Simulation summary

AgKSe₂ (Pmmm, #47), (120) surface plane / r2SCAN+rVV10 / work function: 3.85 eV
SnAu₂MgS₄ (P4̄, #81) / DFT-r2SCAN / net spin moment: 0.00 μB/atom